In2Te in #12
functional: DFT (r2SCAN)
remark: doubtful
D(E) averaged from about 0.2 eV below to about 0.2 eV above EF: 0.351 states/eV per atom

Au3Cu5 in #65
functional: PBEsol+D3
D(E) averaged from about 0.2 eV below to about 0.2 eV above EF: 0.270 states/eV per atom

Au3Ag4 in Immm, +3.6% uniaxial strain along [010]
functional: DFT (LDA)
D(E) averaged from about 0.2 eV below to about 0.2 eV above EF: 0.251 states/eV per atom

VMoS4 in Pm, on the lattice of ZrMoS4
functional: HISS+SOC
D(E) averaged from about 0.2 eV below to about 0.2 eV above EF: 0.196 states/eV per atom